La3Ta2N3O4 (space group I-4m2) by PW91 -> N(E) within ~0.4 eV of EF 0.263 states/eV per atom
Cd₂ZnS₂Se (space group Imm2) by PBE -> harmonic mean of the directional hole effective masses 0.252 mₑ
Zr3CN2 (space group C2/m) by LDA -> N(E) within ~0.4 eV of EF 0.299 states/eV per atom
Pb₂ZrHfO₆ (space group P4/mmm) by SevenNet-l3i5 (machine-learned potential) -> bulk modulus B0 159 GPa
HfAl (space group P6̄m2), lattice parameters set to TiAl values by PBEsol -> calculated band-gap energy 0.00 eV
ScInO₃ (space group R3c), external pressure of 9 GPa by PBEsol -> harmonic mean of the directional hole effective masses 1.852 mₑ
TaNb₃C₂N₂ (space group Pmm2) by PBEsol -> calculated band-gap energy 0.00 eV
Sr3TeO6 (space group R-3) by r2SCAN -> effective mass of electrons 0.46 mₑ
LuYAl₂O₆ (space group P4/mmm) by LAK (remark: doubtful: it includes the strain energy of another functional's geometry) -> formation energy from the elements -3.48 eV/atom
double perovskite Rb₂AgSbCl₆, -2.4% (111) biaxial strain by r2SCAN -> lattice parameter a 10.55 Å, crystallographic density Dx 3.474 g/cm³, ⟨dNN⟩ 2.837 Å, min. Ag–1NN distance 2.648 Å, largest Ag–ligand distance in the first coordination shell 2.648 Å, out-of-plane strain normal to (111) 3.031 %
BaSrZrSnO₆ (space group F4̄3m) by PBEsol -> lattice parameter a 8.249 Å, crystallographic density Dx 6.282 g/cm³, ⟨dNN⟩ 2.229 Å, min. O–1NN distance 2.055 Å, largest O–ligand distance in the first coordination shell 2.070 Å
monoclinic InSe by optB86b-vdW -> calculated smallest valence-to-conduction band gap at the same k-point 0.997 eV; vs observed: InSe (rhombohedral, R3m): smallest direct gap = 1.35 eV